[r2SCAN+rVV10//rev-vdW-DF2] reaction Cu(dmap)2* + H* → Cu(dmap)* + Hdmap* on Al/Cu-terminated θ-CuAl2(101), Hdmap: 1-dimethylamino-2-propanol, dmap: 1-dimethylamino-2-propoxide (remark: the same calculation in rev-vdW-DF2 missed its lab check; a bond is so stretched that an adsorbate may be little more than its pieces; the barrier may be far too high, as the path may not begin at the reactant's lowest pose; only an estimate, as no saddle converged): activation barrier from the separately adsorbed reactants = 0.79 eV
[r²SCAN] zinc monoxide (ZnO), copper–vacancy defect pair (Cu(Zn)–V(Zn)), N↑ − N↓ equivalent to 4 μB at q = +1 and 3 μB at q = 0 (remark: the spin is unsure; one charge would lose its carrier to a band): mass-weighted displacement ΔQ between the charge states (+1/0) = 0.64 amu^½ Å, largest displacement of an atom between the charge states (+1/0) = 0.02 Å
[LC-ωPBE-D3(BJ)/SMD//B3LYP-D4 with no outer waters] the aqueous conversion of [Ba(C2H4NO2)(H2O)8]⁺ (capped square antiprismatic, singlet, ligand bound by 1 carboxyl O) to [Ba(C2H4NO2)(H2O)6]⁺ (capped trigonal prismatic, singlet, ligand bound by 1 carboxyl O), balanced by liquid water; ligand, in any protonation state: glycinate (remark: not checked against measurements): standard Gibbs energy change at 25 °C = -14.4 kJ/mol
[r2SCAN ΔSCF] a-InGaZnO (In:Ga:Zn = 1:1:4), Ga atom (neighbours O at 1.79, 1.83, 1.84 and 1.94 Å; nearest metal In at 3.04 Å), quenched sample no. 6, free of defects (remark: not checked against measurements; a learned potential made the glass): core-level Ga 2p binding-energy shift (relative to its element's mean in the defect-free film) = 0.17 eV
[rev-vdW-DF2] reaction Ir(MeCp)(cod)* → Ir(MeCp)* + cod* on Ir(111) precovered with 5.6 NH per nm², 1.61 nm² cell, cod: 1,5-cyclooctadiene (remark: this method missed its lab check on clean surfaces' barriers; the layer has a lower arrangement that the search missed; the search may have missed a lower arrangement of the layer; the path may rise further; only an estimate, as no saddle converged): activation barrier from the adsorbed reactant = 2.29 eV, energy of the transition state relative to the gas-phase reactant = 1.21 eV
[HSE06] an O vacancy with added H near the interface of amorphous La2O3 on amorphous HfO2, 0.5 Å into the amorphous HfO2 from interface 1 (remark: one site in one model): net spin moment (charge state +1) = 0.00 μB, length of the H atom's shortest bond, to Hf (charge state +1) = 2.057 Å, intrinsic atomic orbital (IAO) charge of the H atom (charge state +1) = -0.29 e
[PBEsol] hydroxylated α-cristobalite SiO₂(101) (single silanols, 4.9 OH/nm²), band of the O-H stretch of weakly hydrogen-bonded OH bonded to Si (the lower in wavenumber of 2 such; one mode per cell) at the reacting site after the step Mg-O-H* + HfCl4 → Mg-O-HfCl3* + HCl (earlier: MgCp2 binds at O-H and loses Cp as CpH, then H2O replaces the grafted group's Cp with OH, releasing CpH), supercell cross-section 1.6 nm² (remark: the product may have lower forms): mean length of the stretching bonds = 0.983 Å
[LC-ωPBE-D3(BJ)/SMD//B3LYP-D4] aqueous cleavage of the Si-C bond of Si(OH)2F-CH2SiH3 (a cluster model of SiC or SiCO) by HF with H3O⁺, 3 additional explicit water molecules, 1 M preassociated etchant, associative pathway (remark: this method missed its lab check): Gibbs energy of the reactant complex relative to the separated reactants (25 °C) = 29.0 kJ/mol, Gibbs energy of the first transition state relative to the separated reactants (Si-F forms and H transfer, 25 °C) = 61.1 kJ/mol, Gibbs energy of the intermediate relative to the separated reactants (adduct, 25 °C) = 42.7 kJ/mol, Gibbs energy of the second transition state relative to the separated reactants (Si-C breaks and H transfer, 25 °C) = 154.7 kJ/mol, Gibbs energy of the product complex relative to the separated reactants (25 °C) = -58.1 kJ/mol
[LAK on r2SCAN geometries] a-InGaZnO (In:Ga:Zn = 1:3:6), In atom (with a share of the trapped electrons; neighbours O at 2.21, 2.24, 2.36 and 2.37 Å; nearest metal In at 3.07 Å; 2.1 Å from the defect) at an O vacancy holding one H (charge -1; as H on metal; the missing O was bonded to 3 In and 1 Zn; nearest metals In at 2.1 Å, Zn at 2.3 Å, In at 2.4 Å, In at 2.4 Å and In at 3.1 Å) (remark: such values missed their lab check, which had only other elements; a learned potential made the glass; it may ionize in a larger cell; metals trap two of the electrons, and in HSE06 such forms are almost never as stable as charge +1): quadrupole coupling C_Q of ¹¹⁵In = -200 MHz, field-gradient asymmetry η = 0.50
[transition-state theory on r2SCAN+rVV10] (0001)-oriented beta-Si₃N₄ with surface concentrations of 6.0 NH₂/nm2 and 6.0 NH/nm2, reaction N-H* + As(NMe2)3 → N-As(NMe2)2* + HNMe2 (first ligand exchange), slab area 1.50 nm² per cell (remark: this method missed its lab check on barriers): log10 of the rate constant of crossing the barrier in s⁻¹ (from the adsorbed state, 100 °C) = -4.5, log10 of the rate constant of crossing the barrier in s⁻¹ (from the adsorbed state, 200 °C) = -0.9, log10 of the rate constant of crossing the barrier in s⁻¹ (from the adsorbed state, 300 °C) = 1.4, log10 of the rate constant of crossing the barrier in s⁻¹ (from the adsorbed state, 400 °C) = 3.0
[r²SCAN] Ga₂O₃ in the amorphous phase, O atom (bonded to 3 Ga; 3.57 Å from the defect) at interstitial H (charge +1; as a hydroxyl; nearest metals Ga at 2.3 Å, Ga at 2.4 Å, Ga at 2.7 Å, Ga at 2.7 Å and Ga at 3.0 Å) (remark: such values missed their lab check; a learned potential made the glass): quadrupole coupling C_Q of ¹⁷O = 5.17 MHz, field-gradient asymmetry η = 0.18
[HSE06 on r2SCAN geometries] a-InZnO (In:Zn = 2:1), In atom (with a share of the trapped electrons; neighbours O at 2.20, 2.26, 2.30 and 2.53 Å; nearest metal Zn at 2.80 Å; 2.45 Å from the defect) at interstitial H (charge -1; as a hydroxyl; nearest metals In at 2.4 Å, In at 2.7 Å, In at 2.7 Å, In at 2.8 Å and Zn at 2.8 Å) (remark: such values missed their lab check, which had only other elements; a learned potential made the glass; the structure isn't a minimum in HSE06; it may ionize in a larger cell; metals trap two of the electrons, and in HSE06 such forms are almost never as stable as charge +1): quadrupole coupling C_Q of ¹¹⁵In = -344 MHz, field-gradient asymmetry η = 0.57
[HISS] O dangling bond backed by one Si near the interface of SiO₂ on Si₀.₅Ge₀.₅(001) with the in-plane lattice constant of Si, 5.3 Å into the amorphous SiO2 from interface 1, total charge 0, reaction: O-H → bare O + H on a nearby anion (remark: one path at one site in one model; not checked against measurements): forward barrier = 3.08 eV, reverse barrier = 0.52 eV, reaction energy (final less initial state) = 2.57 eV
[PBEsol on HSE06 geometries] BN (space group F-43m), Cr on B's site, charge -2, spin 5/2, about Td symmetry, nucleus: B with 4 N at 1.55 to 1.57 Å, 4.41 Å from the atom with the most spin, mean of 12 alike: isotropic ¹¹B hyperfine coupling a = 0.16 MHz, axial ¹¹B hyperfine coupling b (A∥ = a + 2b) = 0.22 MHz, quadrupole coupling eQVzz/h of ¹¹B = -0.20 MHz, net spin on the atom (in its Voronoi cell) = 0.008 electrons
[r²SCAN] wurtzite GaN (space group P63mc), Ca on Ga's site next to S on N's site, in its lowest form at each charge (remark: not checked against measurements): lowest principal value of the elastic dipole (positive if it expands the crystal) (charge +1, Fermi level at the valence band top) = 20.2 eV, middle principal value of the elastic dipole (positive if it expands the crystal) (charge +1, Fermi level at the valence band top) = 31.0 eV, highest principal value of the elastic dipole (positive if it expands the crystal) (charge +1, Fermi level at the valence band top) = 31.7 eV
[RPBE-D3//r2SCAN+rVV10] SiH₂Cl₂ on 4H-polytype SiC(000-1) whose top C atoms each carry one H, non-dissociative adsorption, θ = 1.02 nm⁻² (remark: not checked against measurements): adsorption energy (negative if bound) = -0.34 eV
[PW6B95-D3(BJ)//ωB97X-D3(BJ)] gas-phase conversion of NbCl₄I to NbCl₃I₂ via protonolysis by HI with release of HCl (remark: the same calculation in ωB97M-V missed its lab check on activation energies): activation enthalpy at 298 K (from separated reactants, singlet path) = 18.9 kJ/mol
[r2SCAN on rescaled PBEsol geometries] elemental iron (Fe) (space group Im-3m, cubic), cleavage along a (100) plane doped with Si at Fe sites, 3.22 Si atoms/nm² (1 per 4 primitive surface cells), charge-neutral supercell, cleaved between atomic layers 1.39 Å apart (remark: not checked against measurements): change in the rigid work of separation per Si atom (from the pure crystal's) = -0.08 eV, peak traction (in rigid separation, estimated at PBEsol's peak opening) = 31.4 GPa, relative change in the peak traction (from the pure crystal's, estimated at PBEsol's peak opening) = -2.5 %
[HSE06 ΔSCF on r2SCAN geometries] rhombohedral lanthanum aluminum oxide (space group R-3c, rhombohedral), calcium–nitrogen defect pair (Ca(La)–N(O)), charge +2, atom: Al with 5 O at 1.73 to 2.10 Å and 1 N at 1.84 Å, 1.8 Å from the defect (remark: such values missed their lab check, which had only other elements): core-level Al 2p binding-energy shift (relative to the perfect crystal) = 0.25 eV
[optB88-vdW//rev-vdW-DF2] reaction AlH(CH3)2* → AlH(CH3)* + CH3* on Al-terminated RuAl(100) precovered with 2.5 (EtCp) per nm², cell cross-section 1.61 nm^2 (remark: the same calculation in rev-vdW-DF2 missed its lab check on clean surfaces' barriers; the layer rearranges into a higher form than its reference, and a lower one may exist; the barrier may be too high, as the path starts above the reactants' lowest state; the search may have missed a lower arrangement of the layer; the barrier may be too low, as DFT didn't follow the whole path): activation barrier from the adsorbed reactant = 1.49 eV, reverse activation barrier from the separately adsorbed products = 1.28 eV
[harmonic transition-state theory on rev-vdW-DF2] reaction Ru(C2H5)Cp(CO)2* + O* → Ru(C2H4)Cp(CO)2* + OH* on Ru(10-11) (remark: this method missed its lab check on barriers; the barrier may be far too high, as the path may not begin at the reactant's lowest pose; only an estimate, as no saddle converged; further bonds break past the saddle): log10 of the forward rate constant in s⁻¹ (200 °C, per site at unit coverages) = 1.3, log10 of the forward rate constant in s⁻¹ (300 °C, per site at unit coverages) = 3.3, log10 of the forward rate constant in s⁻¹ (400 °C, per site at unit coverages) = 4.7
[r2SCAN+rVV10 with HSE06 band edges] orthorhombic Sb2Se3 (space group Pnma), interstitial Ti (remark: a lower state may be missing): highest stable charge = 4 e
[harmonic transition-state theory on r2SCAN+rVV10//rev-vdW-DF2] reaction Al(dmap)(CH3)2* → Al(CH3)2* + dmap* on Cu(111), dmap: 1-dimethylamino-2-propoxide (remark: the same calculation in rev-vdW-DF2 missed its lab check on barriers; DFT didn't follow the whole path): log10 of the forward rate constant in s⁻¹ (200 °C) = 3.6, log10 of the forward rate constant in s⁻¹ (300 °C) = 5.2, log10 of the forward rate constant in s⁻¹ (400 °C) = 6.4, log10 of the backward rate constant in s⁻¹ (300 °C, per site at unit coverages) = 8.8, log10 of the reaction probability per collision from the gas (300 °C) = -2.1
[harmonic transition-state theory on RPBE//rev-vdW-DF2] the reaction SiCl2F* → SiCl2* + F* on Si/Ti-terminated Ti5Si3(0001) (remark: the program warned about an electronic state; the barrier may be too low, as DFT didn't follow the whole path): log10 of the forward rate constant in s⁻¹ (200 °C) = 6.8, log10 of the forward rate constant in s⁻¹ (300 °C) = 7.9, log10 of the forward rate constant in s⁻¹ (400 °C) = 8.6, log10 of the backward rate constant in s⁻¹ (300 °C, per site at unit coverages) = 0.2